DFT results

Task: estimate the r2SCAN+rVV10 result for the removal of one surface atom as SiF4(g) on initially bare Si-Co-Si-trilayer-terminated CoSi₂(111) after adsorption of 3.6 F per nm² (surface unit cell of 1.10 nm²) (remark: not checked against measurements; an upper bound).
Answer: lowest-energy removal cost among the sites examined, any ligands taken off the surface 2.21 eV

Q: What does RPBE give for H at the Σ19 (331)[1-10] symmetric tilt grain boundary in fcc Cu (one solute atom per 1.11 nm²) (remark: only its sign in r2SCAN was checked against measurements)?
A: The Rice-Wang embrittlement energy per solute atom, signed negative for embrittlers and positive for cohesion enhancers, solute at its lowest-energy site on either fracture surface is -0.50 eV.

Q: What does LAK on r2SCAN geometries give for an H atom (neighbours In at 1.80 Å (which has 5 O); nearest O at 2.41 and 2.67 Å) at an O vacancy with one H 4.0 Å away (charge 0; as H on metal; the missing O was bonded to 2 In and 2 Zn; the metals nearest to the vacant site are Ga at 1.8 Å, In at 2.0 Å, Zn at 2.1 Å, Zn at 2.8 Å and Zn at 3.3 Å) in amorphous InGaZnO_x (In/Ga/Zn molar ratio 1/1/2) (remark: a learned potential made the glass; this form is never the stable one in HSE06)?
A: The atomic s spin population ρs in the PAW sphere is 0.003 electrons.

Q: What does PBEsol on r2SCAN geometries give for vacancy-assisted Mn migration in hexagonal Re (rhenium) in P6₃/mmc (substitutional on the Re site, paired with V_Re) (remark: not checked against measurements)?
A: The barrier to long-range 3D migration is 1.60 eV, the E_saddle,max (solute hops) − E_min (solute–vacancy pair) is 1.44 eV and the solute–vacancy binding energy (positive = attractive) is 0.05 eV.

Q: What does r2SCAN on r2SCAN+rVV10 geometries give for a C atom (in a molecule with no bond to the surface; bonded to 3 H and C) of intact adsorbed BuOH on hydroxylated α-Al₂O₃(0001) surface with 15.3 bridging OH groups per nm² (surface coverage 0.73 nm⁻²)?
A: The atoms-in-molecules (AIM) charge on C in the ground state is -0.01 e, the atoms-in-molecules (AIM) charge on C with the core vacancy present and its charge counted is -1.10 e and the Bader electrons gained by the adsorbate upon core-hole creation (overestimates the charge transfer) is 0.06.

Q: What does rev-vdW-DF2 give for the reaction RuOF4* → RuF4* + O* on Ru(0001) precovered with 13.8 Al per nm² (1.02 nm² cell) (remark: this method missed its lab check on clean surfaces' barriers; an adsorbed state may be short-lived; it may split as it lands; no saddle, as the path falls straight to the products; further bonds break past the saddle; the top lies below the separated reactants or products)?
A: The maximum energy along the proposed reaction path, relative to the adsorbed reactant is -0.06 eV.

Q: What does r2SCAN + transition-state theory give for O_i defect in amorphous In-Ga-Zn oxide, cation ratio In:Ga:Zn = 2:1:1 (site-averaged) (remark: a learned potential made the glass; not checked against measurements; it may sooner change its charge at most sites; a lower hop is often missed)?
A: The log10 Γ for the lowest-barrier hop of the extra oxide ion, Γ in s⁻¹, q = -2, 100 °C is 0.7 and the log10 Γ for the lowest-barrier hop of the extra oxide ion, Γ in s⁻¹, q = -2, 250 °C is 4.3.

Q: What does r2SCAN meta-GGA give for an O atom (bonded to 4 Zn; 2.70 Å from the defect) at an O vacancy holding one H (charge -1; as H on metal; the missing O was bonded to 1 Ga and 2 Zn; nearest metals Ga at 1.5 Å, Zn at 1.5 Å, Zn at 1.9 Å, Zn at 3.1 Å and Zn at 3.2 Å) in amorphous Ga-Zn oxide (Ga:Zn = 1:5) (remark: such values missed their lab check; a learned potential made the glass; it may ionize in a larger cell; metals trap two of the electrons, and in HSE06 such forms are almost never as stable as charge +1)?
A: The ¹⁷O NMR quadrupolar coupling parameter C_Q is 2.00 MHz and the asymmetry parameter of the nuclear quadrupole interaction is 0.31.

Task: estimate the RPBE//rev-vdW-DF2 result for the reaction Zr(CH3O)(MeCp)2(CH3)* → Zr(CH3O)(MeCp)(CH3)* + (MeCp)* on Al-terminated D023-ZrAl3(110) (remark: the saddle is mainly another motion than the bond's breaking; the reactant is unbound in this method, so this means little).
Answer: intrinsic activation energy of the surface step, from the adsorbed reactant 1.15 eV

Q: What does DD-PBE0 on HSE06 geometries give for the S–C complex (SGe–CGe) in Ge (germanium) (at the measured lattice, charge +1, spin 1/2, about C3v symmetry, nucleus: Ge with 4 Ge at 2.44 to 2.46 Å, 3.52 Å from the atom with the most spin, mean of 3 alike) (remark: the isotropic part lacks core polarization)?
A: The isotropic component of the germanium-73 hyperfine tensor is -11.1 MHz and the anisotropic ⁷³Ge hyperfine coupling constant b (A∥ = a + 2b) is -2.30 MHz.

Task: estimate the rev-vdW-DF2//r2SCAN+rVV10 result for the etch step (*O)3Si(OH) + HF(g) + NH3(g) → (*O)2SiF(OH) + *OH + NH3(g) (HF breaking the Si-O back bond, with NH3 as the proton's relay) on hydroxylated α-cristobalite SiO₂(101) with 4.9 single silanols per nm² (surface unit cell of 1.63 nm²) (remark: r2SCAN+rVV10 missed its lab check on barriers; a barrierless path may exist; a higher saddle may lie on the way; other bonds change too; the saddle covers only a later part of the step).
Answer: E(TS) − E(adsorbed state) 1.29 eV

Q: What does HSE06 hybrid DFT give for a Si dangling bond (backed by two Si and one O) near the interface of HfO2 on Si(001) (0.4 Å into the Si from interface 1, the upper (001) face of Si against HfO2, total charge 0, reaction: Si• + HCl → Si-Cl + H) (remark: one path at one site in one model; the released atom ends up bonded, not free; an end point may not be fully relaxed; more than one step, with one saddle converged; the path dips below its start; not checked against measurements)?
A: The forward activation energy is 0.13 eV.

Task: estimate the r2SCAN on r2SCAN+rVV10 geometries result for a Ru atom (in O4Ru; bonded to 4 O) of reacted RuO4 (inserted into a surface Si-Si bond) on bare Si(100) in the p(2×2) buckled-dimer reconstruction (surface coverage 0.85 nm⁻²) (remark: other products may be lower; less sure, as electrons probably drifted into a level that the hole pulls down).
Answer: atoms-in-molecules (AIM) charge on Ru with the core vacancy present and its charge counted 0.79 e, Ru local spin moment in the core-ionized state 0.59 Bohr magnetons and Bader electrons gained by the adsorbate upon core-hole creation (overestimates the charge transfer) 0.91

Q: What does RPBE ΔSCF on r2SCAN+rVV10 geometries give for an F atom (bonded to Ti of the surface) of reacted ClF3 (split into Cl (on Ti), 2 × F (on Ti) and HF (with H from the slab, with no bond to the surface)) on TiN(111) with a complete O monolayer at the would-be N positions and 1/3 ML of H bound to O (surface coverage 1.08 nm⁻²) (remark: not checked against measurements; an idealized termination; other products may be lower)?
A: The ΔEB(F 1s) + Φ(adsorbate-free surface), relative to the average over 3 F bonded to Cl in gaseous ClF₃ is -5.88 eV.

Q: What does r2SCAN + defect scattering theory give for the vacancy–C complex (V_Sc–Cᵢ) in orthorhombic ScSi (scandium monosilicide) in Cmcm (in a hole beside the vacant site) (remark: not checked against measurements; probably only metastable against splitting into two defects)?
A: The direction-averaged residual resistivity per atomic percent in the dilute limit is 68.7 μΩ cm per at.%, the a-axis residual resistivity per atomic percent in the dilute limit is 115 μΩ cm per at.%, the dρ_0,b/dc (c → 0) is 73.8 μΩ cm per at.% and the c-axis residual resistivity per atomic percent in the dilute limit is 17.0 μΩ cm per at.%.

Q: What does HISS give for a Si dangling bond (backed by two Si and one Ge, a model of the Pb1 centre) near the interface of SiO₂ on Si₀.₅Ge₀.₅(001) pseudomorphic to Si (1.0 Å into the Si0.5Ge0.5 from interface 1, total charge 0, reaction: Si• + HCl → Si-Cl + H) (remark: one path at one site in one model; a route with other bond changes is lower; not checked against measurements)?
A: The forward activation energy is 1.74 eV and the activation energy for the reverse reaction, Ea,r is 0.50 eV.